Simulation summary

Task: estimate the PET-OMat-S (machine-learned potential) result for Co2LaSrN2 in P-4m2, tetragonal.
Answer: formation energy per atom -0.71 eV per atom

Task: estimate the SOGGA result for Ni5Mn in Cmmm, orthorhombic.
Answer: mean density of states in a window of roughly ±0.2 eV centred on E_F 1.178 states/eV per atom, DOS spin polarization near E_F -19.38 % and largest local magnetic moment (spin contribution) 3.049 μ_B